| Crystal | Symmetry | Case | Theory | Remark | Result |
|---|---|---|---|---|---|
| trigonal Sc2InN3 | P-3m1, trigonal | - | PBEsol | - | reciprocal of the direction-averaged inverse hole effective mass 0.406 m0 |
| cubic Ag2LiScCl6 | Fm-3m, cubic | under 6 GPa pressure | PBE | - | reciprocal of the direction-averaged inverse hole effective mass 1.214 m0 |
| monoclinic In2TeS | Cm, monoclinic | - | PBEsol | - | reciprocal of the direction-averaged inverse hole effective mass 0.831 m0 |
| GeBiSbTe4 | - | 2D form, isotropic in-plane strain of +0.5% | GLLB-SC | - | reciprocal of the direction-averaged inverse hole effective mass 0.451 m0 |
| MoSeTe | Pm | -0.8% biaxial strain in the (001) plane | vdW-DF-C09 | doubtful | reciprocal of the direction-averaged inverse hole effective mass 2.551 m0 |
| LaY5Ta2O14 | C2/m | - | mBJ | - | reciprocal of the direction-averaged inverse hole effective mass 2.250 m0 |
| Cs2PtGe2 | P-3m1 | - | PBE | doubtful: the gap is so narrow that the bands may be inverted | reciprocal of the direction-averaged inverse hole effective mass 0.317 m0 |
| orthorhombic Mg2Hg2STe3 | Pmm2, orthorhombic | - | r²SCAN | - | reciprocal of the direction-averaged inverse hole effective mass 0.254 m0 |
| α-alane (aluminum trihydride) | - | +1% strain applied along the [0001] axis | r²SCAN | doubtful | reciprocal of the direction-averaged inverse hole effective mass 2.424 m0 |
| Al2AsSb | R3m | - | rSCAN | - | reciprocal of the direction-averaged inverse hole effective mass 0.212 m0 |
| monoclinic HfO2 | P21/c | +0.75% biaxial strain in the (001) plane | PBE | doubtful | reciprocal of the direction-averaged inverse hole effective mass 2.342 m0 |
| trigonal kalsilite (KAlSiO4) | - | -3% biaxial strain parallel to (0001), zero out-of-plane strain | GLLB-SC | - | reciprocal of the direction-averaged inverse hole effective mass 2.180 m0 |
| cubic HfPtSn | F-43m, cubic | - | r²SCAN | - | reciprocal of the direction-averaged inverse hole effective mass 0.380 m0 |
| ScGaAl2O6 | R3 | - | mBJ | doubtful | reciprocal of the direction-averaged inverse hole effective mass 1.401 m0 |
| monoclinic Pb3Ti2SnO9 | Pm, monoclinic | (001) biaxial strain, ε = +0.75% | PBEsol | - | reciprocal of the direction-averaged inverse hole effective mass 0.579 m0; energy difference ΔE with respect to the unstrained lattice 0.885 meV atom⁻¹; average in-plane stress (tensile positive) 1.715 GPa |
| cubic Cs2PbSnBr6 | Fm-3m, cubic | - | PBEsol | - | reciprocal of the direction-averaged inverse hole effective mass 0.075 m0 |
| rhombohedral PbMgS2 | R3m, rhombohedral | - | PBEsol | - | reciprocal of the direction-averaged inverse hole effective mass 0.724 m0 |
| tetragonal Li4BaN2 | I4_1/amd, tetragonal | (110) biaxial strain, ε = +0.5% | PBE+D3(BJ) | doubtful | reciprocal of the direction-averaged inverse hole effective mass 2.037 m0 |
| cubic strontium zirconium trioxide (SrZrO3) | Pm-3m, cubic | at the lattice parameters of SrTiO3 | revPBE | - | reciprocal of the direction-averaged inverse hole effective mass 1.138 m0 |
| orthorhombic Ge2SSe | Pmn2_1, orthorhombic | +2.4% biaxial strain parallel to (010), zero out-of-plane strain | rev-vdW-DF2 | doubtful | reciprocal of the direction-averaged inverse hole effective mass 0.432 m0 |
| rhombohedral B4N3P | R-3m, rhombohedral | +4.5% shear, axes [1-100] and [11-20] | GLLB-SC | - | reciprocal of the direction-averaged inverse hole effective mass 1.247 m0 |
| MgGe2ZnO4 | P3m1 | on the lattice of MgCd2ZnO4 | PBEsol | - | reciprocal of the direction-averaged inverse hole effective mass 1.453 m0 |
| Al5PAs4 | I-4m2 | on the lattice of Ga5PAs4 | LAK | - | reciprocal of the direction-averaged inverse hole effective mass 0.300 m0 |
| rhombohedral Li2TaNbO6 | R3, rhombohedral | under 6 GPa pressure | GLLB-SC | - | reciprocal of the direction-averaged inverse hole effective mass 3.499 m0 |